Simulation summary

We ran r²SCAN on ZrTe3Se [Ama2, orthorhombic] and found that its Debye temperature from elastic constants is 210.4 K.

We ran GGA-PBEsol on SrPbHgO2Cl2 [Cm] and found that its Debye temperature from elastic constants is 183.4 K and its hole eff. mass (directional harmonic avg.) is 2.179 m0.

We ran HSE on BaPbHgO2Br2 [Cm, monoclinic] and found that its Debye temperature from elastic constants is 159.3 K.

We ran MACE-MPA-0 (machine-learned potential) on WFePt6 [P4/mmm] and found that its Debye temperature from elastic constants is 318.1 K.

We ran GGA-PBEsol on Zn2CdHgSe4 [I-42m, tetragonal] and found that its Debye temperature from elastic constants is 206.4 K.

When Mo4Mn5CrCo2 [C2/m] is calculated with GGA-PBEsol, the Debye temperature from elastic constants is 564.3 K.

When La3Ru2Zn4 [C2/m] is calculated with GGA-PBEsol, the Debye temperature from elastic constants is 203.5 K.

When PtPd2In [P4/mmm, tetragonal] is calculated with r²SCAN, the Debye temperature from elastic constants is 263.5 K.

We ran HSE on Ga4B3N7 [R3m] and found that its Debye temperature from elastic constants is 719.7 K.

We ran GGA-PBEsol on NbPt2 [Fd-3m, cubic] and found that its Debye temperature from elastic constants is 368.5 K.

When Mg2Cd2ZnSe5 [Imm2, orthorhombic] is calculated with GGA-PBEsol, the Debye temperature from elastic constants is 214.6 K.

We ran SevenNet-l3i5 (machine-learned potential) on Ba2HfBiO6 [C2/m, monoclinic] and found that its Debye temperature from elastic constants is 354.3 K.

We ran GGA-PBEsol on Nb3W6Mo2 [C2/m, monoclinic] and found that its Debye temperature from elastic constants is 378.9 K.

We ran HISS on TiRhPtCu [Pmmm, orthorhombic] and found that its Debye temperature from elastic constants is 410.2 K.

We ran HSE on Cd3Zn2STe4 [Cm, monoclinic] and found that its Debye temperature from elastic constants is 197.5 K.

When Rh8Al5Ga3 [R3] is calculated with GGA-PBEsol, the Debye temperature from elastic constants is 425.4 K.